Within r²SCAN+rVV10 with HSE06 band edges, the cubic Bi$_4$Si$_3$O$_{12}$(110)/cubic Na$_2$Te(110) heterojunction is found to have an E$_v$(Bi$_4$Si$_3$O$_{12}$) - E$_v$(Na$_2$Te) of -1.53 eV and an E$_c$(Bi$_4$Si$_3$O$_{12}$) - E$_c$(Na$_2$Te) of 0.589 eV.